| Compound | Space group | Functional | Result |
|---|---|---|---|
| orthorhombic ordered Nb3In0.75Al0.25 | Pmmm, no. 47 | DFT-r2SCAN | Al 3p orbital occupancy per atom 2.2; occupied Al 3p band centre relative to EF -2.54 eV |
| tetragonal Ti2Pd9Sb | P4/mmm, no. 123 | DFT-r2SCAN | Ti 3d orbital occupancy per atom 2.6; occupied Ti 3d band centre relative to EF -2.85 eV; Pd 4d orbital occupancy per atom 9.3; occupied Pd 4d band centre relative to EF -3.38 eV; Sb 5s orbital occupancy per atom 1.6; occupied Sb 5s band centre relative to EF -10.07 eV |
| tetragonal Y2CoPt3Al4 | P-4m2, no. 115 | DFT-r2SCAN | Y 4d orbital occupancy per atom 1.9; occupied Y 4d band centre relative to EF -2.58 eV; Co 3d orbital occupancy per atom 7.9; occupied Co 3d band centre relative to EF -1.69 eV; Pt 5d orbital occupancy per atom 9.1; occupied Pt 5d band centre relative to EF -4.07 eV |
| rhombohedral In7S10 | R32, no. 155 | r2SCAN+rVV10 | In 5s orbital occupancy per atom 1.0; occupied In 5s band center relative to the valence band maximum -5.87 eV; In 5p orbital occupancy per atom 1.5; S 3p orbital occupancy per atom 4.6; occupied S 3p band center relative to the valence band maximum -2.16 eV |
| trigonal CeMgNi2As2 | P-3m1, no. 164 | DFT-r2SCAN | Ce 5d orbital occupancy per atom 2.4; Ce 4f orbital occupancy per atom 1.2; occupied Ce 4f band centre relative to EF -0.43 eV; Ni 3d orbital occupancy per atom 9.0; occupied Ni 3d band centre relative to EF -1.78 eV; As 4s orbital occupancy per atom 1.6 |
| hexagonal Ba2CuAuSb2 | P-6m2, no. 187 | r2SCAN+rVV10 | Sb 5s orbital occupancy per atom 1.7; occupied Sb 5s band centre relative to EF -9.73 eV; Sb 5p orbital occupancy per atom 4.5; occupied Sb 5p band centre relative to EF -2.73 eV |
| cubic Rb2LiSbBr6 | Fm-3m, no. 225 | r2SCAN+rVV10 | Rb 4p orbital occupancy per atom 6.0; occupied Rb 4p band center relative to the valence band maximum -10.20 eV; Sb 5s orbital occupancy per atom 2.0; occupied Sb 5s band center relative to the valence band maximum -7.52 eV; Sb 5p orbital occupancy per atom 2.1; Br 4p orbital occupancy per atom 5.6 |
| tetragonal Ca2Pd3InGe4 | P-4m2, no. 115 | DFT-r2SCAN | Ge 4s orbital occupancy per atom 1.5; occupied Ge 4s band centre relative to EF -8.62 eV; Ge 4p orbital occupancy per atom 3.1; occupied Ge 4p band centre relative to EF -3.09 eV |
| Ag12Al3Sn | P4/mmm | DFT-r2SCAN | Sn 5p orbital occupancy per atom 3.1; occupied Sn 5p band centre relative to EF -3.33 eV |
| triclinic C15H19NO2S | P-1, no. 2 | r2SCAN+rVV10 | N 2p orbital occupancy per atom 3.4; occupied N 2p band center relative to the valence band maximum -3.74 eV; S 3p orbital occupancy per atom 1.6; occupied S 3p band center relative to the valence band maximum -7.16 eV |
| tetragonal Ag3CuIn4Te8 | P-4, no. 81 | r2SCAN+rVV10 | In 5p orbital occupancy per atom 1.7; Te 5s orbital occupancy per atom 1.7; occupied Te 5s band center relative to the valence band maximum -11.37 eV; Te 5p orbital occupancy per atom 4.5; occupied Te 5p band center relative to the valence band maximum -2.80 eV |
| tetragonal BaMg9Zn2 | I41/amd, no. 141 | DFT-r2SCAN | Ba 5p orbital occupancy per atom 6.0; occupied Ba 5p band centre relative to EF -13.95 eV; Zn 3d orbital occupancy per atom 10; occupied Zn 3d band centre relative to EF -7.41 eV |